DFT results

| formula | space group | method | remark | formation energy [eV per atom] |
|---|---|---|---|---|
| triclinic Co2Ni3Pt5Cu6 | P1 | HSE06 hybrid DFT | doubtful: it includes the strain energy of another functional's geometry | -0.15 |